- tetragonal Pd9MnSb2 (space group P4/mmm): r²SCAN+SOC orbital moment of Mn for c-axis magnetisation 0.014 μ_B, orbital moment μL of Mn for spins parallel to the a axis 0.015 μ_B
- cubic caesium hexachloroplumbate(IV) (space group Fm-3m), hole transport: HSE06+SOC peak relaxation-time-normalized power factor at 300 K 20 ×10¹⁰ W/(m K² s), peak relaxation-time-normalized power factor at 600 K 31 ×10¹⁰ W/(m K² s), peak relaxation-time-normalized power factor at 900 K 37 ×10¹⁰ W/(m K² s)
- tetragonal Ca2Ba2Sb2S (space group I4/mmm): r²SCAN+SOC (remark: The undoped crystal's own electrons and holes change the coefficient by 10 μV/K or more up to 10¹⁸ per cm³ at 900 K, and the second set's often at heavier doping and lower temperature too. Those values hang on the gap, and on giving electrons and holes the same relaxation time. r2SCAN usually makes a gap too narrow. HSE06 gives these bands a gap of 0.88 eV) thermoelectric power of the undoped crystal at 300 K with density-of-states scattering -480 μV/K
- monoclinic AlGaLa4 (space group C2/m): DFT (r2SCAN) principal component of the electric field gradient at the gallium site 5.51 ×10²¹ V/m², Ga-site field-gradient asymmetry parameter 0.43, Ga NQCC (absolute value) 22.8 MHz, highest Ga NQR frequency 11.7 MHz, principal component of the electric field gradient at the aluminum site 2.17 ×10²¹ V/m², Al-site field-gradient asymmetry parameter 0.38
- cubic IrTiSr2O6 (space group Fm-3m): DFT (r2SCAN) Fermi-level density of states g(EF) in the presence of SOC 0.32 per eV per atom
- monoclinic IrCa3Sr (space group C2/m): DFT (r2SCAN) principal component of the electric field gradient at the iridium site -10.6 ×10²¹ V/m², Ir-site field-gradient asymmetry parameter 0.08
- SbI3 on Bi2Te2S: r²SCAN+rVV10 with HSE06 band edges conduction-band edge of SbI3 above that of Bi2Te2S 0.988 eV
- orthorhombic Au6TiHf (space group Pmm2): DFT (r2SCAN) principal component of the electric field gradient at the hafnium site -0.81 ×10²¹ V/m², Hf-site field-gradient asymmetry parameter 0.31, Hf NQCC (absolute value) 66.2 MHz
- orthorhombic Be2PN3 (space group Cmc2_1): DFT (r2SCAN) (remark: signs depend on the cell's orientation) electronic EO coefficient r42^el 0.35 pm/V, electronic EO coefficient r23^el 0.37 pm/V
- Ba3(BO3)P (space group P63/mmc), holes: r²SCAN+SOC peak relaxation-time-normalized power factor at 900 K 50 ×10¹⁰ W/(m K² s)
- Fd-3m MgRh2O4(100) on P4/nmm BiOF(001): r²SCAN+rVV10 with HSE06 band edges (remark: this method missed its lab check) valence-band edge of MgRh2O4 above that of BiOF 2.10 eV, conduction-band edge of MgRh2O4 above that of BiOF 1.13 eV
- monoclinic IrBiO4 (space group C2/c): DFT (r2SCAN) single-axis rms displacement u_rms (Bi, 0 K) 0.032 Å, single-axis rms displacement u_rms (Ir, 0 K) 0.025 Å, single-axis rms displacement u_rms (O, 0 K) 0.056 Å
- tetragonal Ir4Er5Si10 (space group P4/mbm), Mössbauer hyperfine parameters of 193Ir: DFT (r2SCAN) quadrupole splitting ΔEQ of Ir -1.33 mm/s, principal component of the electric field gradient at the iridium site -8.27 ×10²¹ V/m², Ir-site field-gradient asymmetry parameter 0.53
- tetragonal Al2MnCr3 (space group P4mm): DFT (r2SCAN) tensile modulus 211 GPa, Poisson ratio 0.13, universal anisotropy factor AU 0.82
- rhombohedral GaMn6C (space group R-3): r²SCAN+SOC orbital moment of Mn for c-axis magnetisation 0.008 μ_B, orbital moment of C for c-axis magnetisation -0.002 μ_B, μ_orb of Mn (spins ∥ [1 0.54 0]) 0.010 μ_B, μ_orb of C (spins ∥ [1 0.54 0]) -0.002 μ_B
- Ba2As (space group Fm-3m): r²SCAN+rVV10 first-neighbor distance r(Ba–As) 3.38 Å
- triclinic Li3AlMo2O14As2 (space group P-1), hole transport: r²SCAN+SOC peak relaxation-time-normalized power factor at 600 K 19 ×10¹⁰ W/(m K² s)
- triclinic WCu2O4 (space group P-1), copper-site iron (FeCu), 2i position, fractional coordinates 0.22, 0.7, 0.4: r²SCAN with HSE06 band edges (0/-) acceptor level below the conduction band 0.06 eV
- trigonal IrRhAsO6 (space group P-31c), Mössbauer hyperfine parameters of 193Ir: DFT (r2SCAN) quadrupole splitting ΔEQ of Ir 1.96 mm/s, principal component of the electric field gradient at the iridium site 12.7 ×10²¹ V/m², Ir-site field-gradient asymmetry parameter 0.00
- MnNi2Rh (space group I-4m2): r²SCAN+SOC orbital moment of Mn for c-axis magnetisation 0.016 μ_B, orbital moment μL of Mn for spins parallel to the a axis 0.022 μ_B
- trigonal Mn2SrCs3Br9 (space group P-3m1): r²SCAN+SOC orbital moment of Mn for c-axis magnetisation 0.013 μ_B, orbital moment μL of Mn for spins parallel to the a axis 0.013 μ_B
- Na2CuP (space group Cmcm), holes: HSE06+SOC peak relaxation-time-normalized power factor at 300 K 12 ×10¹⁰ W/(m K² s), peak relaxation-time-normalized power factor at 600 K 31 ×10¹⁰ W/(m K² s), peak relaxation-time-normalized power factor at 900 K 50 ×10¹⁰ W/(m K² s)
- trigonal Mn4TaHf (space group P-3m1): r²SCAN+SOC μ_orb of Hf (spins ∥ [0.50 1 −0.40]) -0.014 μ_B, μ_orb of Ta (spins ∥ [0.50 1 −0.40]) 0.010 μ_B, μ_orb of Hf (spins ∥ [0.50 1 0.73]) -0.007 μ_B, μ_orb of Ta (spins ∥ [0.50 1 0.73]) 0.005 μ_B
- Sc2CoInC (space group P4/mmm): DFT (r2SCAN) paramagnetic Curie–Weiss temperature 220 K, fastest spin-wave speed 49 km/s